compound  symmetry  case  functional  result
Al₇BN₈  Cm, #8  substitutional tungsten impurity at the aluminum site (W_Al), atomically ordered alloy, substitution at the 4b Wyckoff site, 4 neighbouring N atoms, average site–N distance 1.90 Å  DD-RSH-CAM  distance from the W atom to its nearest neighbour, N (charge +3) 1.80 Å; displacement of the W atom from the lattice site (charge +3) 0.14 Å; distance from the W atom to its nearest neighbour, N (charge +2) 1.80 Å; displacement of the W atom from the lattice site (charge +2) 0.16 Å; distance from the W atom to its nearest neighbour, N (charge +1) 1.92 Å; displacement of the W atom from the lattice site (charge +1) 0.20 Å
ordered Sc₀.₁₂₅Al₀.₈₇₅N  Cm, #8  substitutional tungsten impurity at the aluminum site (W_Al), ordered compound, not a random alloy, Wyckoff site 2a, 4 × N at d_avg = 1.91 Å  DD-RSH-CAM  distance from the W atom to its nearest neighbour, N (charge +3) 1.84 Å; displacement of the W atom from the lattice site (charge +3) 0.05 Å; distance from the W atom to its nearest neighbour, N (charge +2) 1.90 Å; displacement of the W atom from the lattice site (charge +2) 0.17 Å; distance from the W atom to its nearest neighbour, N (charge +1) 1.94 Å; displacement of the W atom from the lattice site (charge +1) 0.29 Å
alpha-GaN  -  interstitial tungsten (Wᵢ)  HSE06  distance from the W atom to its nearest neighbour, N (charge +5) 1.77 Å; distance from the W atom to its nearest neighbour, N (charge +4) 1.77 Å; distance from the W atom to its nearest neighbour, N (charge +3) 2.05 Å; distance from the W atom to its nearest neighbour, N (charge +2) 1.96 Å; distance from the W atom to its nearest neighbour, N (charge 0) 2.03 Å